Computed values

HfZr3O8 [P-4m2], +1.5% biaxial strain in the (001) plane, other dimensions held by HSE06@PBE => computed direct gap E_g,dir 6.032 eV
strontium hafnium zirconium oxide (Sr3HfZr2O9) [P4/mmm], lattice parameters set to Sr3HfTi2O9 values by HSE06 => computed direct gap E_g,dir 5.372 eV
GeSnO2 [P4/nmm] by PBEsol => computed direct gap E_g,dir 0.785 eV
GeSi2N4 [I-42d] by HSE06@PBE => computed direct gap E_g,dir 4.759 eV
Cs2PtC2 [P-3m1], -1.5% biaxial strain in the (10-10) plane by PBE => computed direct gap E_g,dir 1.143 eV
scandium aluminum oxide (ScAlO3) [Cm] by PBEsol => computed direct gap E_g,dir 3.194 eV
sodium lithium fluoride (Na5LiF6) [C2/m], -1% uniaxial strain parallel to [100] by HSE06@PBE => computed direct gap E_g,dir 8.501 eV
NaLiAl2O4 [C2/m], +3.6% shear strain between [001] and [010] by PBEsol => computed direct gap E_g,dir 5.501 eV